According to DFT (PBEsol), Ni_Co (site 2 of 3) in Al4Co5Ge (P4/mmm) (1 in 20) has a substitution energy of 0.0 eV.
According to hybrid DFT (HSE06), the (11-20) surface of SrLaTeSe (R3m) (8.8 Å film) has a theoretical band gap of 0.0 eV.
According to DFT (r2SCAN), the (110) surface of TiNb (P4/nmm) (9.2 Å film) has a surface energy of 2.0 J/m².
According to PBEsol+DMFT, a (001) film of CrAl2 (about 12 Å thick) has a largest lasting moment of a d shell in the paramagnet of 3.305 μB and a largest instantaneous moment of a d shell of 3.570 μB.
At the hybrid DFT (HSE06) level, the (110) surface plane of Ag5CaLa4 (P4/mmm) (10.5 Å film) shows a work function of 2.9 eV.
At the hybrid DFT (HSE06) level, Ta_Ca in CaMgSn6 (P4/mmm) (1 in 4) shows a substitution energy of 2.8 eV.
According to r2SCAN+rVV10, Mg_Zn in Cu6O8Zn (Fm-3m) (1 in 4) has a density of states within about 0.4 eV of the Fermi level of 0.447 states/eV per atom.
According to HLE16, V_C^{0} (site 1 of 2) in C3N (Cmmm) (32-atom cell) (remark: doubtful: differences from other cells or methods may come from unequal k-meshes, smearings or other settings) has a largest spin moment on one atom of 0.742 μB.